r²SCAN gives Li₄NbO₅ in C2/c a density of 3.60 g/cm³, an energy above competing phases of 102 meV/atom and a cohesive energy of 5.01 eV/atom.